DFT results

[DFT (r2SCAN)] ZrAl3-type InPd3: ħω_ph at 50% of cumulative ρ(77 K) = 12 meV
[DFT (r2SCAN)] BaSrAl2Ge2 (P-3m1): ħω_ph at 50% of cumulative ρ(77 K) = 6.0 meV
[DFT (r2SCAN)] beta-SnLi: ħω_ph at 50% of cumulative ρ(77 K) = 8.8 meV
[DFT (r2SCAN)] PtB (P-3m1): ħω_ph at 50% of cumulative ρ(77 K) = 8.9 meV
[PBEsol+SOC] RhHf6Sb2 (P-62m): ħω_ph at 50% of cumulative ρ(77 K) = 10 meV
[PBEsol+SOC] W7Ta (P4/mmm): ħω_ph at 50% of cumulative ρ(77 K) = 20 meV
[DFT (r2SCAN)] Al2GaV (I4/mmm): ħω_ph at 50% of cumulative ρ(77 K) = 24 meV
[PBEsol+SOC] Tl2Pd3S2 (R-3m): ħω_ph at 50% of cumulative ρ(77 K) = 8.2 meV
[DFT (r2SCAN)] ZnNiSc (Cmcm): ħω_ph at 50% of cumulative ρ(77 K) = 16 meV
[DFT (r2SCAN)] Ir2RhSc4 (R-3m): ħω_ph at 50% of cumulative ρ(77 K) = 12 meV
[DFT (r2SCAN)] Ga3RuTm (Pm-3m): ħω_ph at 50% of cumulative ρ(77 K) = 12 meV
[DFT (r2SCAN)] CdTi2C MAX phase: ħω_ph at 50% of cumulative ρ(77 K) = 12 meV
[DFT (r2SCAN)] Nb3Te4 (P63/m): ħω_ph at 50% of cumulative ρ(77 K) = 7.9 meV
[PBEsol+SOC] PtGe2 (Pnnm): ħω_ph at 50% of cumulative ρ(77 K) = 11 meV
[DFT (r2SCAN)] TiW3 (Immm): ħω_ph at 50% of cumulative ρ(77 K) = 18 meV
[DFT (r2SCAN)] Ni2BaSi (Pmmn): ħω_ph at 50% of cumulative ρ(77 K) = 11 meV
[DFT (r2SCAN)] Pd5TlAs (P4/mmm): ħω_ph at 50% of cumulative ρ(77 K) = 11 meV
[DFT (r2SCAN)] Pd5SrGe2 (Immm): ħω_ph at 50% of cumulative ρ(77 K) = 9.3 meV
[DFT (r2SCAN)] Zn12Tm (I4/mmm): ħω_ph at 50% of cumulative ρ(77 K) = 10 meV
[DFT (r2SCAN)] Ni2MgLa2 (P4/mbm): ħω_ph at 50% of cumulative ρ(77 K) = 9.1 meV
[DFT (r2SCAN)] Al2GaC (P63/mmc): ħω_ph at 50% of cumulative ρ(77 K) = 8.2 meV
[PBEsol+SOC] CuAgAu2 (P4/mmm): ħω_ph at 50% of cumulative ρ(77 K) = 9.9 meV
[DFT-PBEsol] Zr7As4 (C2/m): ħω_ph at 50% of cumulative ρ(77 K) = 14 meV
[PBEsol+SOC] BaSn3 (P63/mmc): ħω_ph at 50% of cumulative ρ(77 K) = 8.0 meV